DFT results

Compound  Case  Method  Length of the scandium–oxygen bond to the ligand [Å]  Sc–OH distance [Å]  Distance from Sc to the nearest coordinated water oxygen [Å]  Longest Sc–O(H2O) bond [Å]
aqueous [Sc(NO3)(OH)(H2O)4]⁺  distorted pentagonal bipyramidal, singlet, ligand bound by 2 O; ligand, in any protonation state: nitrate  B3LYP-D4/C-PCM with no outer waters  2.297  1.913  2.205  2.240